We ran r²SCAN on ZnAgSr₆ (I4/mmm) and found that its states at the Fermi level per eV per atom of its element (Sr 4d) is 0.56, its states at the Fermi level per eV per atom of its element (Ag 4d) is 0.033 and its states at the Fermi level per eV per atom of its element (Zn 3d) is 0.004.
When ZrRhBa₂O₆ (Fm3̄m) is calculated with r²SCAN, the spin wave stiffness is 658 meV Å² and the exchange stiffness is 1.9 pJ/m.
We ran r2SCAN+rVV10 on AuHgTl₂Cl₆ (C2/m) and found that its field gradient Vzz (Au) is 9.77 ×10²¹ V/m², its field gradient's asymmetry (Au) is 0.08, its quadrupole coupling size (Au) is 129 MHz and its highest NQR line (Au) is 64.7 MHz.
When Ra3CoO5 (I4/mcm) is calculated with r2SCAN + spin-orbit coupling, the magnetic anisotropy constant is 0.92 MJ/m³ and the magnetic anisotropy energy is 0.96 meV per magnetic atom.
We ran DD-RSH-CAM on Mo substituting for vanadium in brannerite-type V₂ZnO₆ (remark: further charges may be stable) and found that its zero phonon line (hole capture at charge 0) is 3.09 eV, its classical barrier to nonradiative capture (hole capture at charge 0) is 0.76 eV and its emission peak if radiative (hole capture at charge 0) is 1.90 eV.
When W substituting for Ta in 6H-Ta₂Ba₄O₉ (P6₃/m) is calculated with r2SCAN with HSE06 band edges (remark: further charges may be stable), the transition level above valence band (+1/0) is 4.19 eV, the transition level below conduction band (+1/0) is 1.40 eV, the transition level above valence band (0/-1) is 4.64 eV and the transition level below conduction band (0/-1) is 0.95 eV.
When Gd₂O₂IBr (P4mm) is calculated with r2SCAN + spin-orbit coupling, the magnetic anisotropy constant is -0.17 MJ/m³ and the magnetic anisotropy energy is -0.071 meV per magnetic atom.
When Ag₃PtCa₄ (Pm) is calculated with r²SCAN, the field gradient Vzz (Pt) is 10.4 ×10²¹ V/m² and the field gradient's asymmetry (Pt) is 0.49.